Q: What does r2SCAN meta-GGA give for TiHf2SiO8 (space group Pm)?
A: The average Ti-site bond length (6 nearest neighbors) is 1.977 Å.

Task: estimate the DFT (PBE) result for Sr2TiSnO6 (space group C2/m).
Answer: average Ti-site bond length (6 nearest neighbors) 1.980 Å